Within DFT-LDA, monoclinic Cs3Rb3H3BrCl2 [Cm, No. 8] (remark: doubtful: it includes the strain energy of another functional's geometry) is found to have an E_form of -1.15 eV/atom.

Within r2SCAN+SOC, orthorhombic LaYSe3 [Pnma, No. 62] (remark: doubtful: it includes the strain energy of another functional's geometry) is found to have an E_form of -2.27 eV/atom.

Sc4Al3N7 [R3m] was studied in BEEF-vdW, where its E_form equals -1.52 eV/atom.

orthorhombic KCaI2Br [Cmcm, No. 63] was studied in mBEEF, where its E_form equals -2.01 eV/atom.